Calculated properties

crystal & case & functional & remark & result \\
\hline
single Rh-for-Mo substitution 1.5 Å under the terminating Si plane of Mo3Si(110) & - & BEEF-vdW on rescaled rev-vdW-DF2 geometries & the same calculation in rev-vdW-DF2 missed its lab check on pure metals & substitution energy (Rh taken from solid Rh, Mo returned to solid Mo) 0.36 eV; segregation energy (from the like site 4.1 Å deep, negative if this site is favored) -0.22 eV \\
substitutional B on the Zr site in amorphous Zr41Si11N48 & site-averaged & DFT (r2SCAN) & not checked against measurements; a learned potential made the glass & substitution energy (against bulk B and bulk Zr) 2.51 eV \\
Si-terminated ZrSi2(021) slab with Hf substituted at one Si site 5.6 Å below the surface & lattice parameters c < a < b, Hf relaxed off-site & BEEF-vdW on rescaled rev-vdW-DF2 geometries & the same calculation in rev-vdW-DF2 missed its lab check on pure metals & substitution energy (Hf taken from solid Hf, Si returned to solid Si) 1.61 eV \\
Ga in place of one Si atom in the top plane of the Si/Ti-terminated TiSi(210) surface & axes b < c < a & rev-vdW-DF2 & this method missed its lab check on pure metals & substitution energy (Ga taken from gaseous GaH3 minus 3/2 H2, Si returned to solid Si) -0.96 eV; segregation energy (from the like site 5.0 Å deep, negative if this site is favored) -0.06 eV \\
Si-terminated hexagonal MoSi2(10-11) with one Mo atom 2.4 Å below the surface replaced by Ag & - & rev-vdW-DF2 & this method missed its lab check on pure metals; metastable, as a structure with a displaced host atom lies lower & substitution energy (Ag taken from solid Ag, Mo returned to solid Mo) 2.73 eV; segregation energy (from the like site 4.6 Å deep, negative if this site is favored) -0.61 eV \\
H in place of one Cu atom in the top plane of the Cu(100) surface & H sits at the side of the vacancy, whose formation is included & RPBE on rescaled rev-vdW-DF2 geometries & the same calculation in rev-vdW-DF2 missed its lab check on pure metals & substitution energy (H taken from gaseous ½ H2, Cu returned to solid Cu) 0.41 eV; segregation energy (from the like site 5.4 Å deep, negative if this site is favored) -0.88 eV \\
substitutional Ti on the Zr site in amorphous Ru50Zr50 & site-averaged & RPBE on r2SCAN geometries & not checked against measurements; a learned potential made the glass; only 1 site gave a value & substitution energy (against bulk Ti and bulk Zr) 0.25 eV \\
Re on Ru's site in amorphous Ru70Ta30 & mean over sites & PBEsol on r2SCAN geometries & not checked against measurements; a learned potential made the glass & substitution energy (against bulk Re and bulk Ru) 0.18 eV \\
Ta in place of one Ti atom 4.2 Å below the TiN(100) surface & - & r2SCAN+rVV10 on rescaled rev-vdW-DF2 geometries & the same calculation in rev-vdW-DF2 missed its lab check on pure metals; run without spin, though it may be magnetic & substitution energy (Ta taken from solid Ta, Ti returned to solid Ti) 1.76 eV \\
substitutional Mg at a lattice site 4.0 Å below the ferromagnetic Ni(111) surface & - & rev-vdW-DF2 & this method missed its lab check on pure metals & substitution energy (Mg taken from solid Mg, Ni returned to ferromagnetic solid Ni) -0.12 eV \\
Pd_Ni in NiAl(110) (Al/Ni-terminated, site depth 2.1 Å) & - & r2SCAN+rVV10 on rescaled rev-vdW-DF2 geometries & the same calculation in rev-vdW-DF2 missed its lab check on pure metals & substitution energy (Pd taken from solid Pd, Ni returned to ferromagnetic solid Ni) -0.25 eV; segregation energy (from the like site 4.2 Å deep, negative if this site is favored) -0.09 eV \\
antisite Sc (Si site, 0.4 Å deep) in Sc-terminated ScSi(010) & cell axes ordered c < a < b & r2SCAN+rVV10 on rescaled rev-vdW-DF2 geometries & the same calculation in rev-vdW-DF2 missed its lab check on pure metals; run without spin, though it may be magnetic & substitution energy (Sc taken from solid Sc, Si returned to solid Si) 2.76 eV \\